Crystal & Space group & Case & measured & Method & Result \\
\hline
Gd4NiHf2O12 & P1, triclinic & - & - & DFT (r2SCAN) & ρ 8.21 g/cc; decomposition energy ΔEd (compound minus competing phases) 132 meV per atom; cohesive energy of the solid 6.77 eV per atom \\
Pb2OsO6 & P4_2/mnm, tetragonal & - & - & DFT (r2SCAN) & ρ 8.55 g/cc; decomposition energy ΔEd (compound minus competing phases) 52 meV per atom; cohesive energy of the solid 4.51 eV per atom; density of states at the Fermi level 0.04 per eV per atom \\
Pa3Ge & I-42m, tetragonal & - & - & DFT (r2SCAN) & ρ 13.52 g/cc; decomposition energy ΔEd (compound minus competing phases) 124 meV per atom; cohesive energy of the solid 5.90 eV per atom; density of states at the Fermi level 1.69 per eV per atom \\
NaF & Pm-3m & - & NaF (Fm-3m): cohesive energy 181.8 kcal/mol; NaF (phase not stated): density 2790 kg/m³ (single crystal, cubic m3m) & r2SCAN+rVV10 & ρ 3.25 g/cc; cohesive energy of the solid 3.86 eV per atom \\
TaFeRu2 & Fm-3m, cubic & - & - & DFT (r2SCAN) & ρ 12.54 g/cc; decomposition energy ΔEd (compound minus competing phases) -45 meV per atom; cohesive energy of the solid 6.62 eV per atom; density of states at the Fermi level 0.24 per eV per atom \\
Hf6C5H & C2/m, monoclinic & treated as non-magnetic & - & DFT (r2SCAN) & ρ 12.53 g/cc; cohesive energy of the solid 7.56 eV per atom; density of states at the Fermi level 0.259 per eV per atom \\
KScMo12S26 & P-6, hexagonal & - & - & DFT (r2SCAN) & ρ 3.56 g/cc; decomposition energy ΔEd (compound minus competing phases) 63 meV per atom; cohesive energy of the solid 4.75 eV per atom \\
Sc5ZrN6 & C2/m, monoclinic & - & - & DFT (r2SCAN) & ρ 4.83 g/cc; decomposition energy ΔEd (compound minus competing phases) -8 meV per atom; cohesive energy of the solid 6.73 eV per atom; density of states at the Fermi level 0.13 per eV per atom \\